Calculated properties

crystal, space group, method, result
CsFePdF₆, P312, r2SCAN+U, "n-type DOS effective mass 15 mₑ; effective density of states in the conduction band at 300 K 1.5e+21 cm⁻³; energy distance to the next-lowest conduction band with the same spin orientation 0.04 eV; energy distance to the bottom of the conduction band of opposite spin 0.31 eV; hole effective mass 14 mₑ; m*_DOS,h 10 mₑ"
Cs₃CrH₆, Fm3̄m, r²SCAN, "n-type DOS effective mass 1.3 mₑ; effective density of states in the conduction band at 300 K 3.5e+19 cm⁻³; energy distance to the next-lowest conduction band with the same spin orientation 0.53 eV; m*_DOS,h 41 mₑ; effective density of states in the valence band at 300 K 6.7e+21 cm⁻³; separation of the two highest valence bands in the VBM spin channel 0.00 eV"
BiSb₃O₉, P2₁/m, r²SCAN, "n-type DOS effective mass 2.2 mₑ; effective density of states in the conduction band at 300 K 8.2e+19 cm⁻³; energy separation between the two lowest conduction bands 0.90 eV; hole effective mass 7.1 mₑ; m*_DOS,h 7.0 mₑ; effective density of states in the valence band at 300 K 4.7e+20 cm⁻³"
CsCaPmBr₆, P3̄1c, r2SCAN+rVV10, "n-type DOS effective mass 13 mₑ; effective density of states in the conduction band at 300 K 1.2e+21 cm⁻³; energy separation between the two lowest conduction bands 0.00 eV; hole effective mass 4.7 mₑ; m*_DOS,h 11 mₑ; effective density of states in the valence band at 300 K 9.2e+20 cm⁻³"